First-principles data

amorphous HfO2 with 6.7 OH per nm², F atom (bonded to C, and to Hf of the surface) of intact adsorbed CHF3, coverage 0.84 per nm² by r²SCAN+rVV10 (remark: one small patch, and a learned potential made the glass) → interatomic distance between bonded F and C atoms 1.36 angstrom, F(adsorbate)-Hf(surface) bond distance 2.69 angstrom, height h above the top non-H atom of the adsorbate-free slab -1.2 angstrom